α-Sn₂P₂O₇; DFT-r2SCAN; occupation n_5s per Sn atom 1.7; Sn 5s-band center vs. VBM (occupied states) -3.47 eV; occupation n_5p per Sn atom 1.0; Sn 5p-band center vs. VBM (occupied states) -3.86 eV; occupation n_3p per P atom 1.0; P 3p-band center vs. VBM (occupied states) -6.34 eV